{"formula": "hexagonal Ca2PtAl3", "sg": "P63/mmc", "xc": "DFT-r2SCAN", "lattice parameter along the a axis [Å]": 5.593, "unit-cell parameter c [Å]": 8.742}
{"formula": "monoclinic Sr2SnS3", "sg": "C2/c", "xc": "DFT-PBEsol", "lattice parameter along the a axis [Å]": 13.24, "b [Å]": 5.953, "unit-cell parameter c [Å]": 8.356, "crystal density [g/cc]": 4.144, "mean nearest-neighbour distance [Å]": 2.853, "conventional-cell β [deg]": 108.4}
{"formula": "NiAs-type MgTe", "sg": "P63/mmc", "case": "Ge substituting for Te, 1 in 24", "xc": "DFT-HSE06", "lattice parameter along the a axis [Å]": 4.174, "unit-cell parameter c [Å]": 6.887, "mean distance between the dopant and its 6 nearest neighbours [Å]": 2.901, "ΔV_atom/V_atom [%]": -0.428}
{"formula": "monoclinic In3Ga4AsSb6", "sg": "Cm", "case": "germanium substituting for antimony (site 1 of 6), 1 in every 18 substituted", "xc": "DFT-r2SCAN", "lattice parameter along the a axis [Å]": 7.626, "b [Å]": 4.395, "unit-cell parameter c [Å]": 25.45, "mean distance between the dopant and its 4 nearest neighbours [Å]": 2.547, "ΔV_atom/V_atom [%]": -1.194}
{"formula": "B1 KBr", "xc": "DFT-HSE06", "lattice parameter along the a axis [Å]": 6.668, "crystal density [g/cc]": 2.666, "mean nearest-neighbour distance [Å]": 3.334, "minimum nearest-neighbour distance [Å]": 3.334, "measured": "a = 6.597 Å (rock salt), density = 2.75 g/cm³ (rocksalt)"}
{"formula": "sudovikovite (PtSe2)", "case": "cadmium substituting for platinum, 1 in every 9 substituted", "xc": "r2SCAN+D3(BJ)", "lattice parameter along the a axis [Å]": 3.772, "unit-cell parameter c [Å]": 5.056, "mean distance between the dopant and its 6 nearest neighbours [Å]": 2.727, "ΔV_atom/V_atom [%]": -1.162}
{"formula": "tetragonal MgMnPt2", "sg": "P4/mmm", "xc": "DFT-PBEsol", "remark": "not the ground state", "lattice parameter along the a axis [Å]": 4.105, "unit-cell parameter c [Å]": 3.514}
{"formula": "monoclinic ZnGa2S4", "sg": "Cm", "xc": "rev-vdW-DF2", "lattice parameter along the a axis [Å]": 6.394, "b [Å]": 3.698, "unit-cell parameter c [Å]": 12.15, "crystal density [g/cc]": 3.911, "mean nearest-neighbour distance [Å]": 2.322, "average distance between S and its 3 nearest neighbours [Å]": 2.374, "measured": "ZnGa2S4 (defect chalcopyrite, I-4): density = 3.8 g/cm³ (structure uncertain)"}
{"formula": "GdCoC", "sg": "P42/mmc", "case": "Y substituting for Gd, 25% Y", "xc": "DFT-PBEsol", "lattice parameter along the a axis [Å]": 3.583, "unit-cell parameter c [Å]": 6.944, "mean distance between the dopant and its 4 nearest neighbours [Å]": 2.483, "ΔV_atom/V_atom [%]": -0.478}
{"formula": "Pd9Au2Ag", "sg": "P4/mmm", "case": "Co substituting for Au, 1 in 4", "xc": "DFT-PBEsol", "lattice parameter along the a axis [Å]": 3.905, "unit-cell parameter c [Å]": 11.70, "mean distance between the dopant and its 12 nearest neighbours [Å]": 2.717, "ΔV_atom/V_atom [%]": -1.441}
{"formula": "zinc-blende BeS", "case": "gold substituting for beryllium, 1 in every 16 substituted", "xc": "DFT-r2SCAN", "lattice parameter along the a axis [Å]": 4.921, "mean distance between the dopant and its 4 nearest neighbours [Å]": 2.393, "ΔV_atom/V_atom [%]": 3.028}
{"formula": "elpasolite-type K2LiFeF6", "xc": "DFT-r2SCAN", "lattice parameter along the a axis [Å]": 7.981}
{"formula": "monoclinic Y3Zn4Ga4", "sg": "C2/m", "xc": "DFT-r2SCAN", "lattice parameter along the a axis [Å]": 8.012, "b [Å]": 14.26, "unit-cell parameter c [Å]": 4.294}
{"formula": "Pb7S3Se3Te", "sg": "Cm", "xc": "DFT-HSE06", "lattice parameter along the a axis [Å]": 7.508, "b [Å]": 4.335, "unit-cell parameter c [Å]": 24.92}
{"formula": "hexagonal Ti4ZnInO2", "sg": "P-6m2", "xc": "DFT-r2SCAN", "lattice parameter along the a axis [Å]": 3.016, "unit-cell parameter c [Å]": 13.78}
{"formula": "monoclinic In3Ga2P2Sb3", "sg": "C2", "case": "lead substituting for indium (site 1 of 2), 1 in every 9 substituted", "xc": "DFT-r2SCAN", "lattice parameter along the a axis [Å]": 13.71, "b [Å]": 6.170, "unit-cell parameter c [Å]": 9.654, "mean distance between the dopant and its 4 nearest neighbours [Å]": 2.857, "ΔV_atom/V_atom [%]": 1.566}
{"formula": "cubic LiLuPdGe", "sg": "F-43m", "case": "zirconium substituting for lutetium, 1 in every 8 substituted", "xc": "DFT-r2SCAN", "lattice parameter along the a axis [Å]": 6.390, "mean distance between the dopant and its 8 nearest neighbours [Å]": 2.731, "ΔV_atom/V_atom [%]": -0.360}
{"formula": "monoclinic Cd3Hg3S2Te4", "sg": "Pm", "xc": "DFT-r2SCAN", "lattice parameter along the a axis [Å]": 7.774, "b [Å]": 4.496, "unit-cell parameter c [Å]": 11.02}
{"formula": "PdNi5", "sg": "P-62m", "case": "Co substituting for Ni (next to 9 Ni and 3 Pd), 1 in 30", "xc": "DFT-r2SCAN", "lattice parameter along the a axis [Å]": 4.356, "unit-cell parameter c [Å]": 4.152, "mean distance between the dopant and its 12 nearest neighbours [Å]": 2.507, "ΔV_atom/V_atom [%]": -0.058}
{"formula": "orthorhombic Pb4Sn2S3Se3", "sg": "Pmm2", "xc": "DFT-r2SCAN", "lattice parameter along the a axis [Å]": 4.246, "b [Å]": 6.042, "unit-cell parameter c [Å]": 12.88}
{"formula": "orthorhombic W3Mo2GeSi9", "sg": "Fmm2", "xc": "DFT-r2SCAN", "lattice parameter along the a axis [Å]": 4.555, "b [Å]": 22.76, "unit-cell parameter c [Å]": 7.845}
{"formula": "monoclinic ZrTi4Mn", "sg": "C2/m", "xc": "DFT-r2SCAN", "lattice parameter along the a axis [Å]": 9.632, "b [Å]": 4.482, "unit-cell parameter c [Å]": 5.538, "conventional-cell β [deg]": 122.4}
{"formula": "tetragonal CoNi2Sb", "sg": "P4/mmm", "case": "lead substituting for antimony, 1 in every 8 substituted", "xc": "DFT-r2SCAN", "lattice parameter along the a axis [Å]": 3.660, "unit-cell parameter c [Å]": 3.736, "mean distance between the dopant and its 12 nearest neighbours [Å]": 2.647, "ΔV_atom/V_atom [%]": 0.793}
{"formula": "trigonal Al4PAsSb2", "sg": "P3m1", "xc": "DFT-r2SCAN", "lattice parameter along the a axis [Å]": 4.143, "unit-cell parameter c [Å]": 13.68}